First-principles data

tetragonal calcium dichloride / DFT-HSE06 / formation enthalpy: -2.58 eV per atom [experiment: CaCl2 (Pnnm): formation enthalpy = -2.748 eV/atom (298 K)]
trigonal HfZr3Al2C2 in P3m1, neutral interstitial C, 32-atom supercell / optB88-vdW / density of states within about 0.4 eV of the Fermi energy: 0.417 states/eV per atom
Li7TaO6 in R3, Na substituting for Li (site 2 of 3), 1 in 14 / DFT-PBEsol / substitutional energy: 1.41 eV
tetragonal NbNi2Al3(110) slab in P4/mmm, 6.0 Å slab / DFT-r2SCAN / electron work function: 4.58 eV
monoclinic HCuTlSeO5 in P21/m, Pb on the Tl site, site fraction 1/4 / DFT (LDA) (remark: not the ground state) / net spin magnetic moment per cell: 1 Bohr magnetons / max. atomic spin moment ms: 0.212 Bohr magnetons
tetragonal CaPd2GeSi in I4mm, Sn on the Si site, site fraction 1/5 / PET-OMAD-S (machine-learned potential) / substitutional energy: 0.56 eV
orthorhombic ZrFe2Al in Immm / PBEsol+DMFT / theoretical band gap: 0.00 eV
monoclinic Ba2SrNBi in P2/m, Sn on the Bi site, site fraction 1/6 / DFT-r2SCAN / length of lattice vector a: 5.294 Å / lattice parameter b: 5.508 Å / unit-cell parameter c: 5.534 Å / average distance from the dopant site to its 12 nearest neighbors: 3.814 Å / atomic volume change ΔΩ/Ω0: -0.159 %
hexagonal PdCoGe in P-62m / HISS (remark: not the ground state) / density of states within about 0.4 eV of the Fermi energy: 0.284 states/eV per atom / spin polarisation in the vicinity of the Fermi level: 6.35 % / max. atomic spin moment ms: 1.962 Bohr magnetons
tetragonal NiZnAl4(110) slab in I41/amd, 8.2 Å slab / DFT-r2SCAN / density of states within about 0.2 eV of the Fermi energy: 0.410 states/eV per atom
CuWO4 in P21/c, (001) surface, 5.3 Å film / DFT-PBEsol (remark: not the ground state) / max. atomic spin moment ms: 0.591 Bohr magnetons
monoclinic PdSnSe3 in C2/m, Ga on the Pd site, site fraction 1/6 / MACE-MPA-0 (machine-learned potential) (remark: doubtful: it includes the strain energy of another functional's geometry) / substitutional energy: 0.07 eV
tetragonal AgCu2BiF8 in I-4, neutral F vacancy defect (site 1 of 2), relative to the pure elements, supercell of 24 atoms / DFT-r2SCAN / formation energy: 2.91 eV
tetragonal Ca5PdAg4 in P4/mmm / optB88-vdW / density of states within about 0.2 eV of the Fermi energy: 0.645 states/eV per atom
monoclinic BaSrCuSi2O7 in P21 / DFT (LDA) (remark: doubtful: it includes the strain energy of another functional's geometry) / Ba2CuSi2O7–Sr2CuSi2O7 mixing energy (P-421m endmembers as reference): -4.514 meV per atom
hexagonal CaPt3PdB in P6/mmm, In on the Pd site, site fraction 1/6 / DFT-r2SCAN / length of lattice vector a: 5.481 Å / unit-cell parameter c: 7.553 Å / average distance from the dopant site to its 6 nearest neighbors: 2.820 Å / atomic volume change ΔΩ/Ω0: 1.110 %